| formula | system | method | remark | result |
|---|---|---|---|---|
| bare ruthenium(0001) | reaction Ru(chd)(CO)3 → Ru(chd)(CO)2* + CO* (Ru(chd)(CO)3 = tricarbonyl(1,3-cyclohexadiene)ruthenium) at a full inhibitor layer of ethanol (bound by EtOH → C2H5O* + ½ H2; 5.7 per nm²), less one molecule per cell,, cell footprint 1.57 nm² | r2SCAN+rVV10 | the inhibitors move aside, over an unknown barrier | reacting Ru-C distance at the transition state (shorter of two) 1.88 Å; reacting Ru-C distance at the transition state (longer of two) 2.82 Å |
| gaseous AlMe(hfac)⁻ | anion of: (hexafluoroacetylacetonato)(methyl)aluminium | ωB97M-V//ωB97X-D3(BJ) | a ground state's spin is unsure | ground-state spin multiplicity 1 |